First-principles data

When the Hᵢ-V_Si associate in α-quartz SiO₂ (P3₂21, No. 154) (charge +1, C1 symmetry) is calculated with RPBE at r²SCAN's lattice (remark: further local modes may be missing; may depend on the cell's size and k-points), the H–O bond length at the defect is 0.967 Å, the d(H···O) from the defect H to the closest acceptor it faces is 2.12 Å and the O–O bond length at the defect is 1.221 Å.

We ran transition-state theory on HSE06-D3(BJ)//r²SCAN+rVV10 on the reaction HfCp2Cl2 → Hf(C5H5)2Cl* + Cl* (HfCp2Cl2 = dichlorobis(cyclopentadienyl)hafnium) on amorphous TiO₂ with 4.1 OH/nm² (1.46 nm² cell, gas at 10 Pa) (remark: r2SCAN+rVV10 missed its lab check on sticking probabilities; one patch of a glass that a learned potential made) and found that its decadic logarithm of the rate coefficient in s⁻¹ for reaction out of the adsorbed state at 250 °C is 11.8.

When one Na atom on a free-standing pristine MoTe₂ monolayer with the trigonal prismatic 1H structure (where it lands) is calculated with r²SCAN+rVV10 (remark: the spin state depends on the k-mesh), the Hirshfeld spin moment of Na is 0.00 Bohr magnetons and the total magnetic moment is 1 Bohr magnetons.

We ran TASK on r²SCAN geometries on F-43m GaAs with [Be_Ga] = 1.4×10²¹ cm⁻³ (6.25% of Ga sites) (periodic array of neutral dopants, at the undoped r2SCAN lattice, no spin-orbit coupling) (remark: not checked against measurements) and found that its hole–dopant scattering potential (rms matrix element × cell volume) for states 0.78 Å⁻¹ apart and 0.29 eV from the band edge is 18 eV Å³.

We ran r²SCAN+rVV10//rev-vdW-DF2 on the reaction SiH2N(C(CH3)(NCH(CH3)2))(CH(CH3)2)* → SiHN(C(CH3)(NCH(CH3)2))(CH(CH3)2)* + H* on Ni/Si-terminated NiSi(010) (axes b < a < c) (remark: not checked against measurements) and found that its reaction energy with each species adsorbed separately is -0.10 eV.

We ran r²SCAN on an O atom (bonded to 1 In, 1 Ga and 1 Zn; 2.75 Å from the defect) at interstitial H (charge -1; as H on metal; nearest metals Ga at 1.6 Å, Ga at 2.2 Å, In at 2.2 Å, Ga at 2.8 Å and Zn at 3.0 Å) in a-InGaZnO₄ obtained at a quenching rate of 270 K ps⁻¹ (remark: not checked against measurements; a learned potential made the glass; usually not the lowest form at this charge; without the cell's charged background, about 0.2 eV higher per unit of positive charge; with the core hole its sign may differ) and found that its initial-state chemical shift of the O 1s binding energy from its mean in the defect-free film is -0.69 eV and its ΔE_B(O 1s, initial state) with respect to the same site in the defect-free cell is -0.06 eV.

When the dissociation of adsorbed TaNBr₃ into adsorbed TaBr₃ and adsorbed N on the N-terminated (101̄1) surface of ε-TaN is calculated with optB88-vdW//rev-vdW-DF2 (remark: this method puts whole depositions too far uphill), the reaction energy with each species adsorbed separately is 0.91 eV.

When the isolated neutral Ne–Rh diatomic system (lowest electronic state found, relative to the separate atoms) is calculated with scalar-relativistic r²SCAN (remark: not checked against measurements), the interaction potential at an internuclear distance of 0.5 Å is 891.5 eV, the interaction potential at an internuclear distance of 0.6 Å is 487.1 eV, the interaction potential at an internuclear distance of 0.7 Å is 283.1 eV, the interaction potential at an internuclear distance of 0.8 Å is 173.7 eV, the interaction potential at an internuclear distance of 0.9 Å is 110.1 eV and the interaction potential at an internuclear distance of 1 Å is 70.57 eV.

We ran ωB97M(2) with measured sublimation enthalpies and rev-vdW-DF2's formation energy of the solid on the reaction Mo((CH3)3CN)2(N(CH3)2)2(g) + 2/3 Si3H8(g) → MoSi2(s) + 2 CH3C(CH2)CH3(g) + 2 CH3NCH2(g) + 14/3 H2(g) + N2(g) (remark: the same calculation in ωB97M-V missed its lab check) and found that its change in enthalpy on reaction, ΔH, at 298 K is 0.58 eV.

We ran rev-vdW-DF2 on CH₂CN* on Si-terminated TaSi₂(101̄2) (remark: this method missed its lab check) and found that its formation energy referenced to gas-phase CH₄, NH₃ and H₂ is 2.36 eV.

When C36 TiCr2 (P63/mmc) (r2SCAN structure) is calculated with PBEsol + Boltzmann transport with a constant mean free path (remark: not checked against measurements), the [ρ(B) − ρ(0)]/ρ(0) (orbital, B ⊥ J, mean of three axes, Bλ = 100 T nm) is 2.1 %, the [ρ(B) − ρ(0)]/ρ(0) (orbital, B ⊥ J, mean of three axes, Bλ = 1000 T nm) is 39 %, the ordinary (orbital) longitudinal magnetoresistance averaged over three axes at a field–mean-free-path product of 100 T nm is 0.72 % and the ordinary (orbital) longitudinal magnetoresistance averaged over three axes at a field–mean-free-path product of 1000 T nm is 9.5 %.

We ran r²SCAN+rVV10 on a parallel bilayer of ZrS2 on H-MoTe2 with its upper layer shifted 5/6 of the cell's long diagonal from AbA AbC stacking (sites lettered from the bottom, anions in capitals, strained to a common lattice, AbA BcA is at 1/3) (remark: not checked against measurements; rough, as the gap is nearly or fully closed) and found that its relative energy vs. AbA BcA stacking is 57.21 meV per unit cell, its perpendicular distance between facing atomic planes of neighbouring layers is 3.606 Å and its potential step (top vacuum minus bottom vacuum) is -285.4 mV.